First-principles data

| Formula | System | Theory | Remark | C_Q(⁷¹Ga) [MHz] |
|---|---|---|---|---|
| amorphous InGaZnO4 with a low mass density of 4.75 g cm⁻³ | Ga atom (bonded to 4 O; 3.51 Å from the defect) at an O vacancy (charge 0; the missing O was bonded to 2 In and 1 Zn; nearest metals Zn at 1.6 Å, In at 1.9 Å, In at 2.5 Å, Ga at 3.0 Å and Ga at 3.5 Å) | HSE06 on r²SCAN geometries | such values missed their lab check; a learned potential made the glass | -22.9 |